Calculated properties

r²SCAN+rVV10 gives HgS (space group P6$_3$mc) a density of 7.54 g cm⁻³, a formation energy with respect to competing phases of 43 meV atom⁻¹ and a cohesive energy of 2.11 eV per atom. Experiment gives HgS (cinnabar, P3121) a density of 8.176 g/cm³ (298 K, artificial). Experiment gives HgS (phase not stated) a cohesive energy of 398.3 kJ/mol (enthalpy of atomisation at 298 K).